Q: What does r2SCAN give for cubic Ti₃CdN (space group Pm3̄m)?
A: The r2SCAN square-wire resistivity ρ (w = 8 nm, T = 300 K) is 71.9 μΩ cm.